Ca2Cu2Sn3 (Cmcm), face: (0 1 1) | r²SCAN+rVV10, with faces that a learned potential relaxed and DFT didn't | 5 nm particle formation energy from slabs optimized with a machine learning potential rather than DFT -0.281 eV/atom
BiCoO(AsO4) (P-1) | r²SCAN+rVV10, with faces that a learned potential relaxed and DFT didn't | 5 nm particle formation energy from slabs optimized with a machine learning potential rather than DFT -1.326 eV/atom